Relaxed structures from a DFT study of Fe on Te's site in free-standing monolayer 2H-MoTe2

They can include metastable forms and reference structures, such as a clean host or a free molecule. Learned potentials proposed many of the starting structures, and made any amorphous part.

A slab (FeMo36Te71, net moment 4 μB), relaxed in HSE06:
108
Lattice="21.0747 0 0 -10.5374 18.2512 0 0 0 20" pbc="T T F"
Te -1.772 5.116 8.146
Te -8.75 17.201 8.146
Te -0.023 2.015 8.163
Te 3.5 2.036 8.196
Te 17.542 2.029 8.179
Te 1.757 5.056 8.196
Te -3.521 8.126 8.244
Te -7.017 14.181 8.243
Te 8.772 17.219 8.178
Te 7.017 2.034 8.26
Te 10.532 2.033 8.281
Te 14.045 2.034 8.256
Te 5.257 5.064 8.277
Te 8.774 5.07 8.275
Te 12.287 5.071 8.27
Te 15.805 5.071 8.263
Te 0.002 8.12 8.254
Te 3.514 8.102 8.261
Te 7.021 8.106 8.275
Te 10.531 8.108 8.283
Te 14.043 8.112 8.263
Te 5.271 11.147 8.282
Te 8.779 11.148 8.27
Te 12.291 11.148 8.263
Te -5.269 11.153 8.269
Te -1.754 11.162 8.251
Te 1.761 11.156 8.259
Te -3.505 14.193 8.251
Te 0.005 14.199 8.269
Te 3.515 14.194 8.261
Te 7.028 14.188 8.256
Te 10.538 14.194 8.263
Te -5.261 17.235 8.254
Te -1.751 17.241 8.259
Te 1.756 17.241 8.261
Te 5.269 17.238 8.259
Mo -1.762 3.108 9.91
Mo -10.483 18.214 9.91
Mo 3.465 0.011 9.99
Mo 7.028 0.008 10.042
Mo 14.05 0.011 10.043
Mo 17.602 0.023 9.998
Mo 1.701 3.01 9.957
Mo 5.231 3.018 10.039
Mo 15.829 3.025 10.026
Mo -0.015 6.037 9.99
Mo -3.477 6.089 10.017
Mo 3.473 6.063 10.04
Mo -1.768 9.132 10.033
Mo 1.764 9.125 10.042
Mo 15.805 9.117 10.049
Mo -3.503 12.173 10.046
Mo 0.001 12.16 10.047
Mo 14.042 12.171 10.048
Mo -8.759 15.238 10.017
Mo -5.27 15.196 10.033
Mo -1.762 15.214 10.047
Mo 5.278 15.205 10.043
Mo 8.778 15.238 10.026
Mo 8.762 3.045 10.061
Mo 12.304 3.046 10.058
Mo 7.018 6.08 10.064
Mo 10.533 6.076 10.065
Mo 14.046 6.09 10.051
Mo 5.262 9.107 10.062
Mo 8.771 9.126 10.065
Mo 12.298 9.128 10.059
Mo 3.507 12.171 10.055
Mo 7.034 12.174 10.058
Mo 10.54 12.161 10.051
Mo 1.767 15.216 10.051
Mo 0 18.245 10.055
Fe -0.108 1.966 11.544
Te 3.411 2.006 11.795
Te 6.992 2.024 11.838
Te 10.535 2.028 11.837
Te 14.079 2.032 11.834
Te 17.659 2.042 11.782
Te -1.722 5.028 11.8
Te 1.687 4.993 11.795
Te 5.236 5.051 11.826
Te 12.301 5.069 11.848
Te 15.834 5.065 11.803
Te -3.503 8.098 11.825
Te -0.006 8.077 11.79
Te 3.492 8.085 11.838
Te 10.537 8.111 11.845
Te 14.055 8.11 11.845
Te -1.755 11.148 11.833
Te 1.754 11.146 11.838
Te -5.267 11.155 11.827
Te 5.267 11.152 11.837
Te 8.784 11.161 11.848
Te 12.294 11.159 11.845
Te -7.032 14.211 11.825
Te -3.517 14.2 11.833
Te 0.001 14.196 11.828
Te 3.522 14.203 11.839
Te 7.043 14.219 11.834
Te 10.547 14.222 11.803
Te -5.302 17.25 11.79
Te -1.764 17.239 11.838
Te 1.767 17.243 11.839
Te -8.801 17.289 11.799
Te 5.306 17.259 11.799
Te 8.842 17.314 11.782
Te 8.771 5.066 11.854
Te 7.016 8.105 11.854

A slab (FeMo36Te71, charge -1, net moment 5 μB), relaxed in HSE06:
108
Lattice="21.0747 0 0 -10.5374 18.2512 0 0 0 20" pbc="T T F"
Te 0 2.032 8.237
Te 3.554 2.017 8.157
Te 7.04 2.028 8.242
Te 14.035 2.028 8.242
Te 17.521 2.017 8.157
Te -1.764 5.116 8.158
Te 1.764 5.116 8.158
Te -3.517 8.129 8.242
Te 3.517 8.129 8.242
Te -7.015 14.188 8.242
Te 7.015 14.188 8.242
Te -8.748 17.213 8.157
Te 8.748 17.213 8.157
Te 10.537 2.03 8.278
Te 5.261 5.069 8.272
Te 8.782 5.073 8.262
Te 12.293 5.073 8.262
Te 15.814 5.069 8.272
Te 0 8.128 8.26
Te 7.025 8.115 8.262
Te 10.537 8.115 8.284
Te 14.05 8.115 8.262
Te -5.268 11.157 8.278
Te -1.756 11.165 8.251
Te 1.756 11.165 8.251
Te 5.268 11.157 8.278
Te 8.781 11.156 8.262
Te 12.294 11.156 8.262
Te -3.505 14.194 8.251
Te 0 14.198 8.271
Te 3.505 14.194 8.251
Te 10.537 14.207 8.271
Te -5.256 17.233 8.259
Te -1.749 17.236 8.251
Te 1.749 17.236 8.251
Te 5.256 17.234 8.259
Mo 1.835 3.09 9.914
Mo 19.239 3.09 9.914
Mo 10.537 18.165 9.914
Mo 3.482 0.021 9.991
Mo 7.046 0.01 10.036
Mo 14.029 0.01 10.035
Mo 17.592 0.021 9.991
Mo 5.259 2.999 10.018
Mo 15.815 2.999 10.018
Mo -3.468 6.102 10.018
Mo 0 6.051 9.992
Mo 3.468 6.102 10.018
Mo 7.033 6.091 10.047
Mo 14.042 6.091 10.047
Mo -1.773 9.143 10.036
Mo 1.773 9.143 10.036
Mo -3.497 12.179 10.049
Mo 0 12.16 10.047
Mo 3.497 12.179 10.049
Mo 10.537 12.162 10.046
Mo -8.747 15.244 10.017
Mo -5.265 15.191 10.035
Mo -1.765 15.218 10.047
Mo 1.765 15.218 10.047
Mo 5.265 15.191 10.035
Mo 8.747 15.244 10.017
Mo 0 18.237 10.049
Mo 8.768 3.049 10.05
Mo 12.307 3.049 10.05
Mo 10.537 6.073 10.057
Mo 5.265 9.115 10.05
Mo 8.769 9.136 10.056
Mo 12.306 9.136 10.056
Mo 15.81 9.115 10.05
Mo 7.035 12.181 10.05
Mo 14.04 12.181 10.05
Fe 0 2.031 11.422
Te 3.445 2.026 11.792
Te 7.005 2.027 11.831
Te 10.537 2.028 11.824
Te 14.07 2.027 11.831
Te 17.63 2.026 11.792
Te -1.718 5.016 11.792
Te 1.718 5.016 11.792
Te 5.236 5.054 11.786
Te 8.772 5.07 11.843
Te 12.303 5.07 11.843
Te 15.839 5.054 11.786
Te -3.499 8.1 11.831
Te 0 8.087 11.783
Te 3.499 8.1 11.831
Te 7.018 8.109 11.843
Te 10.537 8.115 11.831
Te 14.057 8.109 11.843
Te -5.266 11.158 11.824
Te -1.754 11.152 11.838
Te 1.754 11.152 11.838
Te 5.266 11.158 11.824
Te 8.783 11.166 11.842
Te 12.292 11.166 11.842
Te -7.031 14.218 11.83
Te -3.515 14.203 11.838
Te 0 14.199 11.823
Te 3.515 14.203 11.838
Te 7.031 14.218 11.83
Te 10.537 14.236 11.786
Te -1.761 17.241 11.838
Te 1.761 17.241 11.838
Te -8.811 17.302 11.791
Te -5.292 17.254 11.783
Te 5.292 17.254 11.783
Te 8.811 17.302 11.791

A slab (FeMo36Te71, charge -1, net moment 5 μB), relaxed in HSE06:
108
Lattice="21.0747 0 0 -10.5374 18.2512 0 0 0 20" pbc="T T F"
Te 0 2.028 8.236
Te 3.551 2.014 8.162
Te 7.038 2.026 8.244
Te 14.036 2.026 8.243
Te 17.523 2.014 8.16
Te -1.763 5.113 8.161
Te 1.763 5.112 8.162
Te -3.516 8.125 8.242
Te 3.517 8.125 8.244
Te -7.014 14.185 8.24
Te -3.504 14.192 8.25
Te 7.015 14.185 8.241
Te -8.746 17.21 8.158
Te 8.749 17.21 8.158
Te 10.537 2.028 8.276
Te 5.26 5.065 8.273
Te 8.781 5.07 8.262
Te 12.293 5.07 8.262
Te 15.814 5.065 8.272
Te 0.001 8.126 8.259
Te 7.024 8.112 8.262
Te 10.537 8.111 8.281
Te 14.05 8.112 8.26
Te -5.268 11.154 8.274
Te -1.755 11.162 8.25
Te 1.757 11.162 8.251
Te 5.268 11.154 8.276
Te 8.781 11.153 8.26
Te 12.294 11.153 8.259
Te 0.001 14.196 8.269
Te 3.506 14.192 8.251
Te 10.538 14.204 8.269
Te -5.256 17.231 8.258
Te -1.749 17.234 8.251
Te 1.75 17.234 8.251
Te 5.258 17.231 8.259
Mo 1.83 3.085 9.919
Mo 19.243 3.087 9.917
Mo 10.539 18.162 9.914
Mo 3.484 0.016 9.993
Mo 7.045 0.008 10.036
Mo 14.031 0.008 10.036
Mo 17.593 0.017 9.993
Mo 5.258 2.997 10.02
Mo 12.307 3.046 10.05
Mo 15.817 2.997 10.019
Mo -3.468 6.098 10.019
Mo 0 6.052 9.995
Mo 3.468 6.097 10.021
Mo 7.031 6.088 10.047
Mo 14.043 6.088 10.046
Mo -1.772 9.14 10.035
Mo 1.772 9.14 10.036
Mo 15.809 9.113 10.048
Mo -3.498 12.176 10.047
Mo 0.001 12.159 10.046
Mo 3.499 12.176 10.048
Mo 7.035 12.178 10.049
Mo 10.538 12.159 10.044
Mo 14.041 12.177 10.047
Mo -8.746 15.24 10.016
Mo -5.264 15.189 10.034
Mo -1.763 15.214 10.045
Mo 1.765 15.215 10.046
Mo 5.266 15.189 10.035
Mo 8.748 15.24 10.017
Mo 0.001 18.236 10.048
Mo 8.768 3.046 10.05
Mo 10.537 6.071 10.055
Mo 5.265 9.113 10.05
Mo 8.77 9.132 10.055
Mo 12.305 9.132 10.054
Fe -0.001 2.024 11.434
Te 3.445 2.022 11.794
Te 7.005 2.024 11.831
Te 10.538 2.026 11.824
Te 14.07 2.024 11.83
Te 17.631 2.023 11.793
Te -1.719 5.015 11.794
Te 1.718 5.014 11.795
Te 5.236 5.051 11.789
Te 8.773 5.067 11.842
Te 12.303 5.067 11.842
Te 15.839 5.051 11.787
Te -3.499 8.098 11.83
Te 0 8.087 11.785
Te 3.499 8.097 11.831
Te 7.018 8.106 11.842
Te 10.538 8.112 11.831
Te 14.057 8.106 11.84
Te -5.266 11.155 11.822
Te -1.754 11.15 11.836
Te 1.755 11.15 11.837
Te 5.267 11.156 11.824
Te 8.783 11.164 11.84
Te 12.293 11.163 11.84
Te -7.031 14.214 11.828
Te -3.515 14.2 11.835
Te 0.001 14.196 11.823
Te 3.516 14.2 11.836
Te 7.032 14.215 11.829
Te 10.538 14.233 11.785
Te -1.761 17.238 11.836
Te 1.762 17.238 11.837
Te -8.81 17.297 11.791
Te -5.291 17.25 11.784
Te 5.293 17.251 11.784
Te 8.812 17.298 11.791

A slab (FeMo36Te71, charge -2, net moment 4 μB), relaxed in HSE06:
108
Lattice="21.0747 0 0 -10.5374 18.2512 0 0 0 20" pbc="T T F"
Te 0.001 2.024 8.233
Te 3.552 2.013 8.156
Te 17.523 2.014 8.158
Te -1.761 5.106 8.164
Te 1.762 5.107 8.163
Te 7.014 14.185 8.249
Te -8.744 17.209 8.153
Te 8.743 17.209 8.153
Te 7.039 2.024 8.25
Te 10.538 2.029 8.285
Te 14.037 2.024 8.251
Te 5.26 5.063 8.28
Te 8.784 5.069 8.27
Te 12.293 5.068 8.27
Te 15.816 5.062 8.282
Te -3.517 8.121 8.252
Te 0 8.121 8.266
Te 3.517 8.122 8.251
Te 7.026 8.111 8.275
Te 10.538 8.112 8.293
Te 14.049 8.111 8.276
Te -5.268 11.152 8.285
Te -1.757 11.16 8.263
Te 1.756 11.16 8.262
Te 5.268 11.152 8.283
Te 8.782 11.157 8.271
Te 12.293 11.158 8.272
Te -7.015 14.186 8.25
Te -3.506 14.192 8.26
Te -0.001 14.194 8.277
Te 3.505 14.192 8.26
Te 10.537 14.209 8.271
Te -5.256 17.232 8.26
Te -1.748 17.233 8.259
Te 1.748 17.233 8.259
Te 5.256 17.232 8.26
Mo 1.835 3.078 9.914
Mo 19.241 3.077 9.915
Mo 10.537 18.155 9.903
Mo 3.483 0.023 9.99
Mo 7.041 0.005 10.039
Mo 14.034 0.004 10.039
Mo 17.591 0.023 9.99
Mo 5.252 2.99 10.02
Mo 15.823 2.99 10.022
Mo 0.001 6.042 9.995
Mo -3.461 6.09 10.023
Mo 3.462 6.09 10.022
Mo -1.77 9.134 10.041
Mo 1.77 9.134 10.041
Mo -8.753 15.246 10.018
Mo -5.266 15.197 10.039
Mo 5.265 15.196 10.038
Mo 8.752 15.246 10.017
Mo 8.767 3.045 10.056
Mo 12.309 3.044 10.057
Mo 7.033 6.08 10.052
Mo 10.538 6.068 10.063
Mo 14.042 6.079 10.053
Mo -5.262 9.113 10.057
Mo 5.263 9.113 10.056
Mo 8.772 9.138 10.063
Mo 12.302 9.138 10.063
Mo -7.031 12.178 10.056
Mo -3.503 12.177 10.055
Mo 0 12.159 10.053
Mo 3.502 12.176 10.054
Mo 7.03 12.177 10.055
Mo 10.537 12.173 10.05
Mo -1.764 15.214 10.052
Mo 1.763 15.214 10.052
Mo 0 18.238 10.054
Fe 0.002 2.015 11.415
Te 3.439 2.021 11.795
Te 7.002 2.022 11.831
Te 10.538 2.026 11.828
Te 14.073 2.021 11.832
Te 17.636 2.02 11.796
Te -1.714 5.004 11.792
Te 1.716 5.005 11.791
Te 5.234 5.046 11.786
Te 15.842 5.045 11.787
Te 8.773 5.065 11.847
Te 12.303 5.064 11.847
Te -3.498 8.092 11.834
Te 0 8.077 11.785
Te 3.498 8.091 11.832
Te 7.018 8.104 11.841
Te 10.537 8.112 11.835
Te 14.056 8.104 11.842
Te -1.755 11.147 11.838
Te 1.755 11.147 11.838
Te -5.267 11.154 11.83
Te 5.267 11.154 11.829
Te 8.784 11.17 11.843
Te 12.29 11.17 11.844
Te -7.034 14.221 11.828
Te -3.518 14.202 11.838
Te 0 14.195 11.828
Te 3.517 14.202 11.838
Te 7.033 14.22 11.827
Te 10.536 14.242 11.789
Te -1.762 17.239 11.839
Te 1.762 17.238 11.839
Te -8.814 17.306 11.788
Te -5.297 17.255 11.785
Te 5.296 17.254 11.785
Te 8.812 17.305 11.787

A slab (FeMo36Te71, charge +1, net moment 3 μB), relaxed in rev-vdW-DF2:
108
Lattice="21.2289 0 0 -10.6145 18.3848 0 0 0 20" pbc="T T F"
Te 0 2.042 8.099
Te 3.543 2.052 8.187
Te 17.686 2.052 8.187
Te -1.779 5.107 8.186
Te 1.779 5.107 8.186
Te -8.85 17.356 8.187
Te 8.85 17.355 8.187
Te 10.614 2.048 8.281
Te 7.077 2.05 8.262
Te 14.152 2.05 8.262
Te 5.307 5.107 8.268
Te 8.847 5.11 8.274
Te 12.382 5.11 8.274
Te 15.922 5.107 8.268
Te -3.545 8.169 8.262
Te 0 8.171 8.261
Te 3.545 8.169 8.261
Te 7.079 8.171 8.274
Te 10.614 8.171 8.282
Te 14.15 8.171 8.274
Te -5.312 11.233 8.281
Te -1.772 11.235 8.267
Te 1.772 11.235 8.267
Te 5.312 11.233 8.281
Te 8.847 11.233 8.274
Te 12.382 11.233 8.274
Te -7.082 14.295 8.262
Te -3.541 14.298 8.267
Te 0 14.3 8.277
Te 3.541 14.298 8.267
Te 7.082 14.295 8.263
Te 10.614 14.301 8.269
Te -5.307 17.364 8.262
Te -1.768 17.367 8.267
Te 1.768 17.367 8.267
Te 5.307 17.364 8.262
Mo 3.485 0.032 10.021
Mo 17.744 0.032 10.021
Mo 0 0.058 9.966
Mo -1.718 3.035 9.966
Mo 1.718 3.035 9.966
Mo 0 6.067 10.02
Mo 7.071 0.013 10.072
Mo 10.614 -0.001 10.083
Mo 14.158 0.013 10.072
Mo 5.273 3.048 10.058
Mo 15.956 3.048 10.058
Mo 8.833 3.071 10.086
Mo 12.396 3.07 10.086
Mo -3.507 6.107 10.057
Mo 3.506 6.107 10.057
Mo 7.076 6.128 10.083
Mo 10.614 6.126 10.09
Mo 14.154 6.128 10.083
Mo -1.777 9.182 10.071
Mo 1.777 9.182 10.071
Mo 5.306 9.179 10.085
Mo 8.843 9.194 10.09
Mo 12.386 9.194 10.09
Mo 15.923 9.179 10.085
Mo 0 12.246 10.08
Mo -3.537 12.258 10.083
Mo 3.537 12.258 10.083
Mo 7.088 12.264 10.086
Mo 10.614 12.258 10.084
Mo 14.141 12.265 10.086
Mo -5.321 15.319 10.072
Mo -1.779 15.327 10.08
Mo 1.779 15.326 10.08
Mo 5.321 15.319 10.072
Mo -8.847 15.36 10.059
Mo 8.848 15.36 10.059
Fe 0 2.041 11.506
Te 3.442 2.042 11.843
Te 17.787 2.042 11.843
Te -1.719 5.026 11.842
Te 1.719 5.026 11.842
Te 0 8.123 11.85
Te -8.891 17.448 11.843
Te 8.89 17.448 11.843
Te 7.046 2.048 11.886
Te 10.614 2.046 11.889
Te 14.183 2.048 11.886
Te 5.286 5.095 11.871
Te 8.84 5.107 11.901
Te 12.389 5.107 11.901
Te 15.943 5.095 11.871
Te -3.526 8.143 11.885
Te 3.526 8.143 11.885
Te 7.073 8.167 11.901
Te 10.614 8.171 11.9
Te 14.156 8.167 11.901
Te -5.309 11.234 11.889
Te -1.769 11.223 11.89
Te 1.769 11.223 11.89
Te 5.309 11.234 11.889
Te 8.848 11.241 11.901
Te 12.381 11.241 11.901
Te -7.095 14.323 11.886
Te -3.549 14.306 11.89
Te 0 14.3 11.883
Te 3.549 14.306 11.89
Te 7.095 14.323 11.886
Te 10.614 14.324 11.871
Te -5.349 17.388 11.85
Te -1.78 17.37 11.89
Te 1.78 17.37 11.89
Te 5.349 17.388 11.851

A slab (FeMo36Te71, net moment 4 μB), relaxed in rev-vdW-DF2:
108
Lattice="21.2289 0 0 -10.6145 18.3848 0 0 0 20" pbc="T T F"
Te -1.789 5.18 8.111
Te -8.791 17.31 8.113
Te -0.037 2.02 8.193
Te 3.52 2.045 8.193
Te 14.143 2.049 8.243
Te 17.664 2.047 8.155
Te 1.762 5.09 8.191
Te 15.918 5.111 8.248
Te -3.55 8.201 8.221
Te 0.004 8.186 8.243
Te 3.537 8.161 8.25
Te 14.144 8.173 8.245
Te -1.762 11.249 8.237
Te 1.777 11.241 8.249
Te 12.381 11.227 8.246
Te -7.057 14.275 8.223
Te -3.523 14.299 8.238
Te 7.077 14.287 8.243
Te 10.617 14.294 8.249
Te 8.833 17.338 8.154
Te -5.292 17.359 8.245
Te 7.067 2.046 8.251
Te 10.607 2.047 8.273
Te 5.288 5.095 8.27
Te 8.832 5.104 8.266
Te 12.372 5.106 8.256
Te 7.067 8.161 8.265
Te 10.604 8.165 8.269
Te -5.304 11.237 8.25
Te 5.307 11.227 8.272
Te 8.839 11.225 8.256
Te 0.011 14.306 8.261
Te 3.545 14.301 8.253
Te -1.76 17.368 8.25
Te 1.773 17.369 8.254
Te 5.315 17.368 8.259
Mo -1.827 3.181 9.919
Mo -10.546 18.273 9.918
Mo 3.49 -0.001 10.002
Mo 17.753 0.036 10.011
Mo 1.72 3.039 9.993
Mo 15.945 3.043 10.033
Mo -0.026 6.086 10
Mo -3.503 6.151 10.017
Mo -1.784 9.205 10.04
Mo -8.808 15.34 10.018
Mo -5.305 15.302 10.042
Mo 8.838 15.351 10.033
Mo 7.084 0.006 10.057
Mo 14.155 0.017 10.058
Mo 5.267 3.032 10.054
Mo 8.824 3.065 10.076
Mo 12.392 3.069 10.07
Mo 3.489 6.11 10.053
Mo 7.063 6.121 10.077
Mo 10.606 6.119 10.076
Mo 14.144 6.136 10.056
Mo 1.778 9.196 10.055
Mo 5.297 9.173 10.075
Mo 8.833 9.19 10.076
Mo 12.384 9.193 10.065
Mo 15.919 9.189 10.053
Mo 10.616 12.245 10.056
Mo -3.527 12.263 10.054
Mo 0.004 12.252 10.06
Mo 3.535 12.263 10.069
Mo 7.085 12.261 10.07
Mo 14.148 12.256 10.054
Mo -1.771 15.327 10.061
Mo 1.785 15.33 10.067
Mo 5.322 15.314 10.058
Mo 0.004 18.379 10.07
Fe -0.161 1.949 11.281
Te 3.434 2.014 11.838
Te 17.788 2.071 11.823
Te 1.69 5.034 11.837
Te -1.749 5.087 11.837
Te 15.95 5.108 11.824
Te -0.009 8.142 11.821
Te 10.629 14.323 11.825
Te -8.854 17.391 11.838
Te -5.337 17.37 11.823
Te 5.356 17.392 11.829
Te 8.916 17.434 11.824
Te 7.042 2.037 11.877
Te 10.613 2.044 11.874
Te 14.184 2.052 11.87
Te 5.266 5.084 11.86
Te 8.832 5.102 11.889
Te 12.39 5.108 11.881
Te 3.515 8.145 11.875
Te -3.533 8.166 11.854
Te 7.065 8.162 11.889
Te 10.612 8.17 11.877
Te 14.157 8.171 11.872
Te -5.304 11.237 11.858
Te -1.767 11.232 11.866
Te 1.768 11.23 11.875
Te 5.307 11.233 11.873
Te 8.85 11.24 11.881
Te 12.385 11.239 11.872
Te -7.079 14.306 11.856
Te -3.54 14.302 11.867
Te 0.005 14.302 11.865
Te 3.553 14.309 11.878
Te 7.1 14.321 11.87
Te -1.773 17.365 11.876
Te 1.785 17.371 11.878

A slab (FeMo36Te71, charge -1, net moment 5 μB), relaxed in rev-vdW-DF2:
108
Lattice="21.2289 0 0 -10.6145 18.3848 0 0 0 20" pbc="T T F"
Te 3.579 2.025 8.14
Te 17.651 2.025 8.141
Te -1.775 5.151 8.141
Te 1.775 5.151 8.14
Te -8.809 17.336 8.138
Te 8.81 17.336 8.139
Te 0.001 2.042 8.24
Te 7.091 2.04 8.221
Te 10.615 2.042 8.248
Te 14.139 2.04 8.222
Te 5.299 5.102 8.245
Te 8.845 5.106 8.24
Te 12.384 5.106 8.241
Te 15.93 5.102 8.245
Te -3.543 8.184 8.222
Te 0 8.187 8.233
Te 3.543 8.184 8.222
Te 7.075 8.171 8.24
Te 14.154 8.171 8.24
Te -5.306 11.235 8.248
Te -1.768 11.242 8.227
Te 1.769 11.242 8.227
Te 5.307 11.236 8.248
Te 8.845 11.236 8.239
Te 12.385 11.235 8.239
Te -7.066 14.288 8.22
Te -3.53 14.295 8.227
Te 0.001 14.299 8.239
Te 3.532 14.295 8.227
Te 7.068 14.288 8.221
Te 10.615 14.308 8.243
Te -5.292 17.355 8.232
Te -1.762 17.359 8.227
Te 1.763 17.36 8.227
Te 5.293 17.355 8.232
Te 10.615 8.171 8.254
Mo 1.867 3.12 9.929
Mo 19.364 3.119 9.93
Mo 10.616 18.272 9.928
Mo 3.516 0.012 9.995
Mo 7.094 0.004 10.035
Mo 14.137 0.004 10.035
Mo 17.714 0.012 9.996
Mo 5.298 3.023 10.02
Mo 15.931 3.024 10.021
Mo 8.837 3.064 10.049
Mo 12.392 3.064 10.049
Mo -3.499 6.139 10.021
Mo 0 6.102 9.997
Mo 3.498 6.14 10.021
Mo 7.079 6.13 10.045
Mo 14.151 6.129 10.046
Mo -5.303 9.184 10.049
Mo -1.781 9.204 10.036
Mo 1.781 9.205 10.035
Mo 5.303 9.185 10.049
Mo -7.08 12.263 10.048
Mo -3.527 12.262 10.045
Mo 0.001 12.251 10.043
Mo 3.528 12.263 10.045
Mo 7.081 12.264 10.048
Mo 10.615 12.254 10.044
Mo -8.814 15.349 10.019
Mo -5.302 15.304 10.034
Mo -1.773 15.323 10.042
Mo 1.774 15.323 10.042
Mo 5.303 15.304 10.034
Mo 8.817 15.348 10.019
Mo 0 18.372 10.046
Mo 10.614 6.119 10.054
Mo 8.838 9.197 10.054
Mo 12.391 9.197 10.054
Fe 0.002 2.041 11.195
Te 3.474 2.035 11.822
Te 10.614 2.039 11.85
Te 17.756 2.035 11.822
Te -1.73 5.053 11.823
Te 1.73 5.054 11.822
Te 5.276 5.088 11.815
Te 15.953 5.088 11.816
Te 0 8.148 11.812
Te -5.304 11.237 11.849
Te 5.305 11.237 11.849
Te 0.001 14.299 11.845
Te 10.616 14.335 11.813
Te -8.871 17.423 11.821
Te -5.326 17.374 11.811
Te 5.328 17.374 11.812
Te 8.873 17.423 11.821
Te 7.058 2.038 11.852
Te 14.171 2.038 11.852
Te 8.837 5.103 11.861
Te 12.392 5.103 11.862
Te -3.525 8.157 11.852
Te 3.525 8.157 11.852
Te 7.069 8.166 11.861
Te 10.615 8.171 11.856
Te 14.16 8.165 11.861
Te -1.766 11.232 11.856
Te 1.767 11.232 11.855
Te 8.847 11.245 11.86
Te 12.383 11.244 11.86
Te -7.081 14.317 11.851
Te -3.539 14.303 11.855
Te 3.54 14.303 11.855
Te 7.083 14.318 11.851
Te -1.772 17.362 11.855
Te 1.773 17.362 11.855

A slab (FeMo36Te71, charge -2, net moment 4 μB), relaxed in rev-vdW-DF2:
108
Lattice="21.2289 0 0 -10.6145 18.3848 0 0 0 20" pbc="T T F"
Te 3.668 2.004 8.106
Te 17.552 2 8.098
Te 7.128 2.026 8.246
Te 14.098 2.025 8.247
Te -1.78 5.129 8.202
Te 1.788 5.14 8.192
Te 5.263 17.339 8.25
Te -8.827 17.402 8.219
Te 8.827 17.407 8.226
Te 10.613 2.028 8.275
Te 0.001 2.12 8.264
Te 5.317 5.106 8.269
Te 8.853 5.111 8.274
Te 12.377 5.111 8.274
Te 15.915 5.103 8.27
Te -3.543 8.171 8.274
Te 0.001 8.17 8.267
Te 3.547 8.177 8.274
Te 7.079 8.184 8.283
Te 10.615 8.188 8.293
Te 14.152 8.182 8.284
Te -5.311 11.238 8.294
Te -1.769 11.221 8.284
Te 1.769 11.222 8.282
Te 5.312 11.242 8.294
Te 8.85 11.261 8.288
Te 12.381 11.259 8.288
Te -7.075 14.313 8.268
Te -3.527 14.279 8.273
Te -0.001 14.275 8.283
Te 3.526 14.28 8.274
Te 7.075 14.315 8.267
Te 10.614 14.352 8.291
Te -5.268 17.341 8.251
Te -1.751 17.336 8.259
Te 1.748 17.336 8.258
Mo 19.214 3.035 9.926
Mo 2.005 3.06 9.926
Mo 0.008 0.046 9.998
Mo 3.587 0.041 10.019
Mo 17.63 0.046 10.018
Mo 5.339 3.018 10.035
Mo 15.889 3.015 10.035
Mo 0.01 6.113 10.046
Mo 8.856 3.062 10.078
Mo 12.37 3.063 10.078
Mo -3.52 6.12 10.06
Mo 3.523 6.124 10.059
Mo 7.087 6.132 10.077
Mo 10.616 6.13 10.088
Mo 14.143 6.129 10.078
Mo -5.304 9.189 10.095
Mo -1.768 9.178 10.086
Mo 1.769 9.181 10.086
Mo 5.308 9.193 10.095
Mo 8.841 9.213 10.095
Mo 12.39 9.212 10.095
Mo -3.529 12.25 10.094
Mo 0 12.237 10.093
Mo 3.529 12.25 10.094
Mo -7.08 12.28 10.093
Mo 7.081 12.283 10.093
Mo 10.615 12.29 10.09
Mo -5.291 15.309 10.074
Mo -1.767 15.309 10.084
Mo 1.764 15.309 10.085
Mo 5.29 15.309 10.074
Mo -8.817 15.385 10.065
Mo 8.817 15.385 10.065
Mo -3.501 18.368 10.062
Mo -0.001 18.359 10.079
Mo 3.498 18.366 10.062
Fe -0.005 2.394 11.108
Te -1.737 4.985 11.828
Te 1.748 4.997 11.837
Te 5.298 5.074 11.845
Te 15.933 5.071 11.845
Te -5.303 17.374 11.85
Te -8.856 17.497 11.839
Te 8.857 17.503 11.832
Te 3.554 2.025 11.866
Te 7.084 2.027 11.873
Te 10.613 2.029 11.884
Te 14.142 2.026 11.872
Te 17.666 2.021 11.873
Te 8.844 5.103 11.89
Te 12.386 5.103 11.891
Te -3.528 8.135 11.893
Te 0.002 8.126 11.878
Te 3.532 8.14 11.891
Te 7.076 8.167 11.897
Te 10.615 8.181 11.893
Te 14.156 8.166 11.897
Te -5.311 11.239 11.896
Te -1.768 11.212 11.901
Te 1.768 11.214 11.902
Te 5.312 11.242 11.896
Te 8.851 11.266 11.9
Te 12.38 11.265 11.9
Te -7.083 14.343 11.89
Te -3.538 14.295 11.896
Te -0.001 14.285 11.893
Te 3.536 14.296 11.896
Te 7.083 14.345 11.891
Te 10.614 14.383 11.861
Te 1.763 17.35 11.893
Te -1.766 17.35 11.893
Te 5.299 17.372 11.851
